First-principles data

compound, space group, theory, remark, result
Ag2AlBSe4, "I-4, no. 82", r2SCAN, -, bulk elastic modulus 69 GPa
Bi2ScAlO6, R3, TM, -, mixing energy relative to BiAlO3 and BiScO3 in the R3c structure 9.171 meV/atom
AgCLu2Ru, "P4/mmm, no. 123", vdW-DF2, -, C33 322.2 GPa; C44 32.97 GPa; polycrystalline Poisson's ratio ν (Hill average) 0.292; v_L (polycrystal) 4.209 km/s; isotropic aggregate V_S 2.280 km/s; elastic-constant Debye temperature T_D 281.7 K
Cd2S3Sn2Te, "Amm2, no. 38", r2SCAN+rVV10, doubtful: it relaxed to a cell whose proportions differ from the given one's by over 8%, mean atomic volume 23.9 A^3/atom
HgSiTe, "Pmn2_1, no. 31", SCAN+rVV10, -, formation energy 0.21 eV per atom
AuV, "Cmmm, no. 65", AM05, -, mean atomic volume 14.9 A^3/atom
Pd2FeAu, P4/mmm, WC, doubtful, mean Fermi speed 4.641 10⁵ m/s
Hf2TiAl, P4/mmm, r2SCAN, -, formation energy -0.24 eV per atom
MnMoTa8, "P-1, no. 2", MACE-MPA-0 (machine-learned potential), -, min. optical phonon freq. at Γ (imag. as negative) 98.14 cm^-1
CNNb2, "Amm2, no. 38", r2SCAN+rVV10, -, formation energy -0.84 eV per atom
Au2MgTa, "I4/mmm, no. 139", rev-vdW-DF2, -, formation energy -0.16 eV per atom
BrCoO6Sr, "P312, no. 149", PBEsol, -, calculated energy gap 0.71 eV